Simulation summary

We ran DFT (LDA) on Co2AlPb2 [P-3m1] (+1% biaxial strain in the (0001) plane) and found that its lattice constant a is 4.032 Å, its density is 10.20 g/cm³, its mean distance to the nearest neighbour is 2.515 Å, its shortest distance from Al to its first shell of neighbours is 2.413 Å, its longest distance from Al to its first shell of neighbours is 2.413 Å and its strain normal to the (0001) plane is -1.511 %.

We ran rev-vdW-DF2 on h-BN [P63/mmc] (-1.5% uniaxial strain along [0001]) (remark: doubtful) and found that its hole mass (harmonic mean over directions) is 1.030 m_e.

We ran DFT-PBE on Ba2PbSnO6 (barium lead tin oxide) [No. 123] and found that its volume is 16 Å³ per atom.

We ran EAM (force field) on CoPt2Ni intermetallic [No. 47] (-4.5% biaxial strain in the (001) plane, other dimensions held) and found that its energy relative to the unstrained cell is 84.21 meV/atom and its mean in-plane stress, positive in tension is -25.63 GPa.

When Pb2SeTe [P4/mmm] (+1.5% uniaxial strain along [110]) is calculated with DFT-r2SCAN, the electron effective mass is 0.15 electron masses.

When MgP2TiTe6 [No. 5] is calculated with PBE+D3(BJ) (remark: not the ground state), the theoretical band gap is 0.0 eV.

We ran GFN1-xTB (tight binding) on CSi4 [No. 166] and found that its volume is 17 Å³ per atom.

We ran rev-vdW-DF2 on HfTiN (hafnium titanium nitride) [No. 65] (+2.4% uniaxial strain along [010], other dimensions held) and found that its density of states within about 0.2 eV of the Fermi level is 0.472 states/eV per atom.

We ran optB86b-vdW on Os4Hg3Si3 (osmium mercury silicide) [No. 12] and found that its density of states within about 0.2 eV of the Fermi level is 0.607 states/eV per atom.

We ran DFT (LDA) on LAO [No. 74] (at 9 GPa) and found that its lattice constant a is 5.230 Å, its lattice constant b is 7.389 Å, its lattice constant c is 5.245 Å, its density is 7.010 g/cm³ and its mean distance to the nearest neighbour is 1.977 Å. When LaAlO3 (rhombohedral perovskite, R-3c) at ambient pressure is measured, the density is 6.51 g/cm³.

We ran DFT-PBEsol on Mn2AuIn intermetallic [No. 123] and found that its formation energy is 0.1 eV per atom.

When RhCu3 [Cmmm] (+1.5% biaxial strain in the (001) plane, other dimensions held) is calculated with PET-OMAD-S (machine-learned potential), the energy relative to the unstrained cell is 6.378 meV/atom and the mean in-plane stress, positive in tension is 5.551 GPa.

We ran DFT-HSE06 on tetragonal lead(II) oxide and found that its theoretical band gap is 2.0 eV. When PbO (P4/nmm) is measured, the band gap is 1.9 eV (litharge (α, tetragonal)).

When Sr2ZrTiO6 (strontium zirconium titanium oxide) [No. 38] is calculated with rigid-ion Morse (force field) (remark: doubtful), the bulk modulus is 175 GPa.

We ran DFT-PBEsol on Ge3Sb2Se3Te3 [No. 12] and found that its volume is 26 Å³ per atom.

When Ti3VO8 (titanium vanadium oxide) [No. 8] is calculated with MACE-MPA-0 (machine-learned potential), the bulk modulus is 157 GPa.

When Hf2TiNb3N6 [P3m1] is calculated with SCAN (remark: doubtful: it includes the strain energy of another functional's geometry), the formation energy is -1.6 eV per atom.

We ran DFT (LDA) on HfZrSe2Te2 [No. 10] (+2.4% uniaxial strain along [001], other dimensions held) and found that its density of states within about 0.2 eV of the Fermi level is 0.145 states/eV per atom.

We ran DFT (LDA) on B2NP [No. 160] (+2% biaxial strain in the (0001) plane, other dimensions held) and found that its mean distance to the nearest neighbour is 1.690 Å, its shortest distance from P to its first shell of neighbours is 1.860 Å and its longest distance from P to its first shell of neighbours is 1.953 Å.

When ordered ZnS0.5Se0.5 [No. 156] (+0.75% biaxial strain in the (0001) plane) is calculated with DFT-r2SCAN, the lattice constant a is 3.932 Å, the lattice constant c is 6.384 Å, the density is 4.698 g/cm³, the mean distance to the nearest neighbour is 2.371 Å, the shortest distance from Zn to its first shell of neighbours is 2.336 Å and the longest distance from Zn to its first shell of neighbours is 2.459 Å.

When CuZn2GaSe4 (copper zinc gallium selenide) [No. 160] (-1% biaxial strain in the (0001) plane) is calculated with DFT (LDA), the density of states within about 0.2 eV of the Fermi level is 0.197 states/eV per atom, the energy relative to the unstrained cell is 1.794 meV/atom and the mean in-plane stress, positive in tension is -1.326 GPa.

When PbSnSe2 (lead tin selenide) [No. 25] (on the lattice of PbSnS2) is calculated with DFT-PBE (remark: without LO-TO splitting), the highest zone-center phonon is 125 cm⁻¹.

When ordered W0.125Mo0.875 [No. 10] (-1.2% biaxial strain in the (100) plane) is calculated with DFT (LDA) (remark: doubtful), the energy relative to the unstrained cell is 5.996 meV/atom.

When ordered MgSe0.5Te0.5 [No. 160] is calculated with PBE0, the theoretical band gap is 3.3 eV.

When AuAg2Bi intermetallic [No. 187] is calculated with DFT-PBEsol, the volume is 20 Å³ per atom.

When ordered Hf0.5Zr0.5Se2 [No. 12] is calculated with optB86b-vdW (remark: doubtful: it includes the strain energy of another functional's geometry), the formation energy is -1.4 eV per atom.

When L10 MnPd (+1.5% shear strain between [100] and [001]) is calculated with SCAN, the magnetic moment is 0.0 μB per atom.

We ran DFT-PBEsol on Ba2TiPbO6 (barium titanium lead oxide) [No. 38] (-3% uniaxial strain along [100]) and found that its theoretical band gap is 1.1 eV.

When ScInGa2O6 [R3] is calculated with MACE-MPA-0+D3(BJ) (machine-learned potential), the formation energy is -2.4 eV per atom.

When Na4HgAs2 (sodium mercury arsenide) [No. 166] is calculated with DFT-r2SCAN (remark: doubtful), the static dielectric constant is 9.

We ran DFT-r2SCAN on Pb3Ti2SnO9 (lead titanium tin oxide) [No. 8] (+3% shear strain between [001] and [010]) and found that its mean distance to the nearest neighbour is 2.028 Å, its shortest distance from Pb to its first shell of neighbours is 2.448 Å and its longest distance from Pb to its first shell of neighbours is 3.078 Å.

When Ba2SrTi3O9 (barium strontium titanium oxide) [No. 6] is calculated with rigid-ion Morse (force field) (remark: doubtful), the shear modulus (Hill average) is 89.53 GPa, the Young's modulus (Hill average) is 227.3 GPa, the Poisson's ratio (Hill average) is 0.270, the longitudinal speed of sound in a polycrystal is 7.043 km/s, the transverse speed of sound in a polycrystal is 3.956 km/s and the elastic Debye temperature is 563.6 K.